At the r²SCAN level, PuLiAsO (#129) shows an average volume per atom of 16.7 A^3/atom.
According to r²SCAN, magnesium niobium boride (MgNbB<sub>4</sub>) (#71) has a shortest B–B bond length of 1.76 angstrom, a shortest Mg–B bond length of 2.45 angstrom and a shortest Nb–B bond length of 2.46 angstrom.
At the r²SCAN level, BiMoO4Cl (C2/m) shows a per-atom electron population of the occupied Bi(6s) states of 1.8, a Bi 6s-band center vs. VBM (occupied states) of -7.78 eV, a per-atom electron population of the occupied Bi(6p) states of 1.2, a Bi 6p-band center vs. VBM (occupied states) of -3.62 eV, a per-atom electron population of the occupied Mo(4d) states of 3.4 and a Mo 4d-band center vs. VBM (occupied states) of -3.96 eV.
At the r2SCAN+rVV10 level, C10H5Cl4NS2 (P21) shows a formation energy of 0.00 eV per atom.